Computed values

Q: What does PBEsol ΔSCF on r²SCAN+rVV10 geometries give for a surface Si atom (bonded to 3 O, and to C of the adsorbate; 1.4 Å below the adsorbate-free surface's top heavy atom) beside reacted CF2 (inserted into a surface Si-O bond) on a-SiO2 (4.1 OH/nm²) (areal coverage of 0.69 per square nanometer) (remark: its lab check passed, but had no case like this; one small patch, and a learned potential made the glass; the surface is metastable, as it has a lower form; other products may be lower)?
A: The Si 2p3/2 BE (vs. E_vac of the adsorbate-free surface, one-point calibration to experiment) is 108.10 eV and the Si 2p3/2 core-level shift with respect to the substrate line is -0.49 eV.